At the r2SCAN+rVV10 level, a surface Al atom (bonded to 5 O, and to N of the adsorbate; 1.9 Å below the adsorbate-free surface's top heavy atom) beside intact adsorbed imidazole on amorphous Al₂O₃ with a surface OH density of 7.2 nm⁻² (areal coverage of 0.90 per square nanometer) (remark: one small patch, and a learned potential made the glass; the surface is metastable, as it has a lower form) shows a d_min(Al–O) of 1.83 Å, a max. Al-O bond distance of 2.16 Å and a bond length between surface Al and adsorbate N of 2.00 Å.